GaAlO₃ in R3c, No. 161 by WC -> me* 0.33 mₑ
ScAlSi2O7 in C2 by PBE -> me* 1.76 mₑ
AlB3N4 in Imm2, at 2 GPa by GFN1-xTB (tight binding) -> me* 0.85 mₑ
Pb₃SnTi₂O₉ in P4mm, No. 99 by PBEsol -> me* 0.77 mₑ